{"compound": "Q³ α-cristobalite SiO₂(101) surface (4.9 SiOH nm⁻²)", "system": "band of the symmetric N-C stretch of CH3 bonded to N (3 modes per cell) at the reacting site after the step Hf-O-H* + Hf(NMe2)4 → Hf-O-Hf(NMe2)3* + HNMe2 (earlier: HfCl4 binds at O-H and loses Cl as HCl, then H2O replaces the grafted group's Cl with OH, releasing HCl (three times)), 1.6 nm² cell", "method": "rev-vdW-DF2", "remark": "not checked against measurements; the product may have lower forms", "surface-normal component of the infrared intensity per cell [km/mol]": 120}
{"compound": "(001) face of silicon (2×1 structure, rest of the surface covered with H)", "system": "band of the symmetric Ge-H stretch of GeH3 bonded to Ge (one mode per cell) at the reacting site after the step Ge2H6(g) → Ge2H5* + H* (at the two atoms of one dimer (bare Ge and bare Ge)), 2.4 nm² cell", "method": "r2SCAN+rVV10", "remark": "not checked against measurements; the product may have lower forms", "surface-normal component of the infrared intensity per cell [km/mol]": 0.2}
{"compound": "InGaZnO₄ (amorphous, surface OH: 6.9 nm⁻²)", "system": "band of the Al-C stretch of CH3 bonded to Al (mixed with the skeletal bend at Al bonded to C and three O; rock of CH3 bonded to Al; one mode per cell) at the reacting site before the step O-AlMe(OiPr)* + H2O → O-Al(OH)(OiPr)* + CH4 (earlier: AlMe2(OiPr) monomer binds at O-H and loses Me as CH4), 1.2 nm² cell", "method": "PBEsol", "remark": "not checked against measurements; one small patch, and a learned potential made the glass; rough, from few k-points", "IIR per cell (in-plane, x + y) [km/mol]": 18}
{"compound": "(0001) surface of β-Si₃N₄ bearing 6.0 NH₂ and 6.0 NH per square nanometer", "system": "band of the wag of CH2 bonded to two C (mixed with the C-C stretch of CH2 bonded to two C; C-C stretch of CH bonded to two C and Ru; the lower in wavenumber of 2 such; one mode per cell) at the reacting site after the step Ru(chd)(CO)3 → Ru(chd)(CO)2* + CO (chd = 1,3-cyclohexadiene), 1.5 nm² cell", "method": "r2SCAN+rVV10", "remark": "not checked against measurements; the product may have lower forms", "surface-normal component of the infrared intensity per cell [km/mol]": 0.6}
{"compound": "hydroxylated monoclinic HfO2(001), with 7.6 bridging OH per nm²", "system": "band of the bend of OH bonded to two Hf (the 2nd highest in wavenumber of 3 such; 3 modes per cell) at the reacting site after the step O-H* + O-MoO2Cl* → (O)2MoO2* + HCl (earlier: MoO2Cl2 binds at O-H and loses Cl as HCl), 1.1 nm² cell", "method": "rev-vdW-DF2", "remark": "not checked against measurements; the product may have lower forms", "surface-normal component of the infrared intensity per cell [km/mol]": 33}